Computed values

formula & space group & functional & result \\
\hline
BaLaMnF7 & P21/c & r²SCAN+U & calculated density 5.31 g/cm3; decomposition energy (negative if stable) 18 meV/atom \\
ScMg3W6Si8 & P1 & DFT (r2SCAN) & formation enthalpy -0.2 eV atom⁻¹ \\